Formula & Space group & Case & Functional & Remark & Electron band mass [mₑ] & experiment \\
\hline
CoRh3P4S4 & R3 & - & PBEsol & - & 0.60 & - \\
Cd3STe2 & Imm2 & - & SOGGA & - & 0.07 & - \\
Rb5AuO2Se & P4/mmm & - & PBEsol & doubtful & 0.93 & - \\
ordered Sc0.2Al0.8N & Immm & - & MGGAC & - & 0.56 & - \\
N3Cl & Cmc21 & at 4 GPa & LDA & - & 0.88 & - \\
α-PbO & P4/nmm & sheared by +6.75% between the [100] and [001] axes & SG4 & - & 0.33 & - \\
Ca2HfTiO6 & I4/m & - & r²SCAN & doubtful & 1.06 & - \\
C4H16B5NO11 & P1 & -0.75% biaxial strain in the (001) plane & r2SCAN+rVV10 & doubtful: the cell isn't fully relaxed & 0.71 & - \\
ZnTe & P6_422 & (10-10) plane strained biaxially by -1% & r²SCAN & - & 0.09 & unstrained ZnTe (cubic, F-43m): electron mass = 0.122 m_e \\
zinc-blende BeS & F-43m & - & HSE06 & - & 0.35 & - \\
Si3Ge4 & C2/m & at 1 gigapascals & PBEsol & doubtful & 0.26 & - \\
stillwellite-type CaBPO5 & - & - & r²SCAN & - & 0.52 & - \\